1. orthorhombic Y4AgSe3 (space group Cmmm, orthorhombic): r2SCAN electric field gradient (EFG) V_zz at silver nuclei 7.13 ×10²¹ V/m², EFG asymmetry (Ag) 0.66
2. orthorhombic TaVNi (space group Imma, orthorhombic): r2SCAN nearest-neighbour V–V distance 2.39 Å, V–Ni nearest-neighbor distance 2.45 Å, Ta–Ni nearest-neighbor distance 2.82 Å